Q: What does rev-vdW-DF2 give for CaRh6As4 (P-6m2)?
A: The near-Fermi-level density of states (DOS, window half-width ≈ 0.4 eV) is 0.478 states/eV per atom.

Q: What does MACE-MPA-0 (machine-learned potential) give for LaBi2Sn3O6Br3 (Cm, monoclinic)?
A: The arithmetic mean of the Voigt and Reuss shear moduli is 21.25 GPa, the modulus of elasticity (Hill average) is 54.52 GPa, the maximum zone-centre vibrational frequency of the computational cell is 473.5 cm⁻¹, the alloy formation enthalpy from the Fmm2 parent compounds LaSnO2Br and BiSnO2Br is -5.916 meV/atom, the Hill-averaged Poisson ratio is 0.283 and the aggregate compressional wave velocity V_P is 3.255 km s⁻¹.